Simulation summary

Q: What does HSE06 give for Cl6Cs2NaYb in Fm-3m (-1.2% biaxial strain in the (001) plane)?
A: The average volume per atom is 30 Å^3/atom.